Computed values

* Rb2NbCl6 (space group Fm-3m): PBEsol+DMFT maximum PM-phase persistent d-shell moment 0.912 Bohr magnetons, largest instantaneous d-shell moment m_inst 1.591 Bohr magnetons
* CaNi2RuO6 (space group #146): PBEsol+DMFT maximum PM-phase persistent d-shell moment 2.167 Bohr magnetons, largest instantaneous d-shell moment m_inst 2.578 Bohr magnetons
* VPt7 (space group I4/mmm), (100) surface, 3.9 Å film: PBEsol+DMFT maximum PM-phase persistent d-shell moment 0.360 Bohr magnetons, largest instantaneous d-shell moment m_inst 1.897 Bohr magnetons, ratio of the quasiparticle effective mass to the band mass 1.046
* Heusler MnFe2Al, Hg_Al defect, on 1 of 8 sublattice sites: PBEsol+DMFT (remark: not the ground state) maximum PM-phase persistent d-shell moment 2.439 Bohr magnetons, largest instantaneous d-shell moment m_inst 2.875 Bohr magnetons
* Sr2TiTaO6 (space group #225): PBEsol+DMFT maximum PM-phase persistent d-shell moment 0.266 Bohr magnetons, largest instantaneous d-shell moment m_inst 1.307 Bohr magnetons
* (11-20) rhombohedral LaNiO3 surface, 8.1 Å slab: PBEsol+DMFT (remark: doubtful: the cells may differ in a second way, such as a distortion that only some of them made, so their differences needn't come from the stated change) maximum PM-phase persistent d-shell moment 0.881 Bohr magnetons
* VFe4Al3 (space group P4/mmm): PBEsol+DMFT maximum PM-phase persistent d-shell moment 0.583 Bohr magnetons, largest instantaneous d-shell moment m_inst 1.792 Bohr magnetons
* SnZnCrSe4 (space group #74), Sb_Sn defect, on 1 of 4 sublattice sites: PBEsol+DMFT maximum PM-phase persistent d-shell moment 3.630 Bohr magnetons, largest instantaneous d-shell moment m_inst 3.801 Bohr magnetons
* NbFeIr2 (space group #123), Ta_Nb defect, on 1 of 8 sublattice sites: PBEsol+DMFT maximum PM-phase persistent d-shell moment 0.835 Bohr magnetons, largest instantaneous d-shell moment m_inst 1.952 Bohr magnetons
* ZnMn3O7 (space group #148), Mn_i^{×} defect, 44-atom simulation cell: PBEsol+DMFT (remark: not the ground state) maximum PM-phase persistent d-shell moment 4.752 Bohr magnetons, largest instantaneous d-shell moment m_inst 4.778 Bohr magnetons
* zinc-blende manganese monotelluride: PBEsol+DMFT maximum PM-phase persistent d-shell moment 4.825 Bohr magnetons, largest instantaneous d-shell moment m_inst 4.843 Bohr magnetons
* MnAu4Ag (space group #123): PBEsol+DMFT (remark: not the ground state) maximum PM-phase persistent d-shell moment 3.940 Bohr magnetons, largest instantaneous d-shell moment m_inst 4.019 Bohr magnetons
* VTe2H (space group R3m): PBEsol+DMFT maximum PM-phase persistent d-shell moment 0.000 Bohr magnetons, largest instantaneous d-shell moment m_inst 1.817 Bohr magnetons
* Ni4AuS8 (space group #216), In_Au defect, on 1 of 4 sublattice sites: PBEsol+DMFT maximum PM-phase persistent d-shell moment 0.154 Bohr magnetons, largest instantaneous d-shell moment m_inst 1.131 Bohr magnetons
* thortveitite (Sc2Si2O7) (space group C2/m), Cu substituting for Si, 25% Cu: PBEsol+DMFT maximum PM-phase persistent d-shell moment 0.384 Bohr magnetons, largest instantaneous d-shell moment m_inst 0.994 Bohr magnetons
* IrCo6Ni (space group #187), V_Co^{×} defect (site 1 of 2), 24-atom simulation cell: PBEsol+DMFT maximum PM-phase persistent d-shell moment 0.865 Bohr magnetons, largest instantaneous d-shell moment m_inst 1.660 Bohr magnetons
* (001) Mn3P surface (space group #63), 8.6 Å slab: PBEsol+DMFT (remark: not the ground state) maximum PM-phase persistent d-shell moment 3.873 Bohr magnetons, largest instantaneous d-shell moment m_inst 3.958 Bohr magnetons
* Ta2Co (space group I4/mcm), Cd substituting for Ta, 1 in 16: PBEsol+DMFT maximum PM-phase persistent d-shell moment 0.107 Bohr magnetons, largest instantaneous d-shell moment m_inst 1.438 Bohr magnetons
* CaCo6Sb4 (space group #187), V_Co^{×} defect (10-fold site), 33-atom simulation cell: PBEsol+DMFT maximum PM-phase persistent d-shell moment 0.509 Bohr magnetons, largest instantaneous d-shell moment m_inst 1.469 Bohr magnetons
* RuCo2Ni (space group #187): PBEsol+DMFT maximum PM-phase persistent d-shell moment 0.672 Bohr magnetons, largest instantaneous d-shell moment m_inst 1.613 Bohr magnetons, ratio of the quasiparticle effective mass to the band mass 1.953
* Co2ZrSi2 (space group #139), Sr_Zr defect, on 1 of 5 sublattice sites: PBEsol+DMFT maximum PM-phase persistent d-shell moment 0.110 Bohr magnetons, largest instantaneous d-shell moment m_inst 1.357 Bohr magnetons
* VSb3Se8 (space group #166), 2D sheet, 1L nanosheet: PBEsol+DMFT maximum PM-phase persistent d-shell moment 1.666 Bohr magnetons, largest instantaneous d-shell moment m_inst 2.322 Bohr magnetons
* B2 TiCo (space group Pm-3m), Pb substituting for Co, 1 in 16: PBEsol+DMFT maximum PM-phase persistent d-shell moment 0.631 Bohr magnetons, largest instantaneous d-shell moment m_inst 1.638 Bohr magnetons
* LaCo4B (space group P6/mmm), Ba substituting for La (20-fold site), 1 in 6: PBEsol+DMFT maximum PM-phase persistent d-shell moment 1.320 Bohr magnetons, largest instantaneous d-shell moment m_inst 1.754 Bohr magnetons